HfGa$_{2}$O$_{3}$ (C2/m, No. 12); r2SCAN meta-GGA; formation energy per atom -2.15 eV per atom
Co3Zn3Ge4 (Im-3m); r2SCAN meta-GGA; formation energy per atom 0.07 eV per atom
Sn$_{5}$Ge$_{4}$ (I$\bar{4}$m2, No. 119); r2SCAN meta-GGA; formation energy per atom 0.04 eV per atom
Ba13Nb6Mo10O48 (C2); DFT (PBEsol); formation energy per atom -2.66 eV per atom